Calculated properties

Within r2SCAN meta-GGA, LaFeRhGe2 (I-4m2) is found to have a modulus of rigidity of 42 GPa and a Young's modulus of 113 GPa.
Mg6ZnMnO8 (P4/mmm) was studied in r²SCAN+U, where its modulus of rigidity equals 114 GPa and its Young's modulus equals 278 GPa.
Ag2FeSnS4 (I-42m) was studied in r2SCAN meta-GGA, where its modulus of rigidity equals 17 GPa and its Young's modulus equals 47 GPa.
trigonal CdMg2O3 (P-3m1) was studied in r²SCAN+rVV10, where its modulus of rigidity equals 93 GPa and its Young's modulus equals 233 GPa.
Within r²SCAN+rVV10, triclinic InPO4·H2O (P-1) is found to have a modulus of rigidity of 44 GPa and a Young's modulus of 108 GPa.
Within r2SCAN meta-GGA, hexagonal Sn4Mn6ScGe2 (P6/mmm) is found to have a modulus of rigidity of 57 GPa and a Young's modulus of 136 GPa.
Within r2SCAN meta-GGA, InAlTe3 (Cc) is found to have a modulus of rigidity of 15 GPa and a Young's modulus of 36 GPa.
Within r²SCAN+rVV10, tetragonal HgCu2GeTe4 (I-4) is found to have a modulus of rigidity of 22 GPa and a Young's modulus of 58 GPa.
Within r²SCAN+U, monoclinic SrCoRuO5 (P21/c) is found to have a modulus of rigidity of 52 GPa and a Young's modulus of 136 GPa.
orthorhombic VSmO3 was studied in r²SCAN+U, where its modulus of rigidity equals 86 GPa and its Young's modulus equals 226 GPa.
scheelite-type ReTlO4 was studied in r2SCAN meta-GGA, where its modulus of rigidity equals 8 GPa and its Young's modulus equals 22 GPa.
orthorhombic Co2LaAsN (Cmcm) was studied in r2SCAN meta-GGA, where its modulus of rigidity equals 75 GPa and its Young's modulus equals 192 GPa.
Within r2SCAN meta-GGA, Sc5Hf3N8 (R-3m) is found to have a modulus of rigidity of 184 GPa and a Young's modulus of 439 GPa.
orthorhombic Sn2Ir2Sr3 (Pbcm) was studied in r²SCAN+rVV10, where its modulus of rigidity equals 32 GPa and its Young's modulus equals 82 GPa.
Within r2SCAN meta-GGA, monoclinic Be2GeSiN4 (Pc) is found to have a modulus of rigidity of 171 GPa and a Young's modulus of 409 GPa.
Within r2SCAN meta-GGA, MgNi2Sn (Fm-3m) is found to have a modulus of rigidity of 55 GPa and a Young's modulus of 145 GPa.
KNaLaNbO5 (P4/nmm) was studied in r2SCAN meta-GGA, where its modulus of rigidity equals 38 GPa and its Young's modulus equals 98 GPa.
monoclinic RuRb4O5 (C2) was studied in r2SCAN meta-GGA, where its modulus of rigidity equals 14 GPa and its Young's modulus equals 35 GPa.
cubic ZrCu4Te4 (P-43m) was studied in r2SCAN meta-GGA, where its modulus of rigidity equals 27 GPa and its Young's modulus equals 69 GPa.
tetragonal Ru3Ti5 (P4/mmm) was studied in r2SCAN meta-GGA, where its modulus of rigidity equals 93 GPa and its Young's modulus equals 238 GPa.
Within r²SCAN+rVV10, monoclinic P2H (C2/m) is found to have a modulus of rigidity of 15 GPa and a Young's modulus of 37 GPa.
alpha-Ti4Bi2O11 was studied in r2SCAN meta-GGA, where its modulus of rigidity equals 68 GPa and its Young's modulus equals 172 GPa.
orthorhombic Mg2BaSe3 (Cmcm) was studied in r²SCAN+rVV10, where its modulus of rigidity equals 24 GPa and its Young's modulus equals 62 GPa.
Within r²SCAN+rVV10, tetragonal GaIn2Na (P4/mmm) is found to have a modulus of rigidity of 19 GPa and a Young's modulus of 48 GPa.